Formula, Space group, Case, Theory, Remark, Result, expt.
V2Pt2S3Se5, #1, "substitutional chromium impurity at the vanadium site (Cr_{V}) (next to 3 S and 3 Se), substitution level 1/4", r2SCAN+rVV10, -, substitution energy 0.5 eV, -
MoRh2, Cmcm, "neutral Rh-on-Mo antisite, 36-atom cell, Rh-rich", SevenNet-0 (machine-learned potential), -, formation energy -0.2 eV, -
HgZn2Se3, Cc, -, HSE03, -, computed band gap 1.2 eV, -
Sc4Rh5In, #123, -, vdW-DF2, doubtful: it includes the strain energy of another functional's geometry, formation energy -0.9 eV per atom, -
NaPSe3, #2, -, DFT-r2SCAN, -, mean electron effective mass 0.69 electron masses, -
Hf2MoPd, #225, -, DFT-HSE06, -, density of states within about 0.4 eV of the Fermi level 0.353 states/eV per atom, -
V5Al, #65, -, WC, -, volume 13 Å³ per atom, -
ScNiSn(100) surface, #62, 6.6 Å slab, HSE12, doubtful: it includes the strain energy of another functional's geometry, surface energy 1.6 J/m², -
Sr3Ta2TiO9, #164, -, TM, -, density of states within about 0.4 eV of the Fermi level 0.232 states/eV per atom, -
La2Au4Ga3Sb, #115, "substitutional tin impurity at the antimony site (Sn_{Sb}), substitution level 1/4", r2SCAN+D3(BJ), -, density of states within about 0.4 eV of the Fermi level 0.456 states/eV per atom, -
ScMnFe2C, #123, "substitutional phosphorus impurity at the carbon site (P_{C}), substitution level 1/8", HSEsol, -, density of states within about 0.4 eV of the Fermi level 0.343 states/eV per atom; spin polarisation near the Fermi level -18.12 %; net spin moment of the cell 35.23 μB; largest spin moment on one atom 3.246 μB, -
Ge, #96, "rhodium at a substitutional site (Rh_{Ge}) (site 2 of 2), substitution level 1/24", OFR2, doubtful: it includes the strain energy of another functional's geometry, substitution energy 1.0 eV, -
C40 NbSi2(0001) surface, -, 8.8 Å slab, DFT-PBEsol, -, work function 4.1 eV, NbSi2 (P6222): work function 4.18 eV (298 K)
LiSnBr3(11-20) surface, #161, 10.8 Å slab, HISS, -, ionization potential 7.1 eV, -
Zr2Al3, #43, "substitutional titanium impurity at the zirconium site (Ti_{Zr}), substitution level 1/12", PET-MAD-S 1.6 (machine-learned potential), -, substitution energy 0.6 eV, -
Ag2Cu3, P4/mmm, "(100) surface, 6.9 Å film", DFT-HSE06, -, work function 4.1 eV, -